ordered PbS0.5Se0.5(11-20) (R3m, no. 160), 4.2 Å film; DFT-LDA; average nearest-neighbor distance ⟨d_NN⟩ 2.707 Å; slab thickness d between the centres of the outermost atoms 2.009 Å; minimum distance between any two atoms 2.677 Å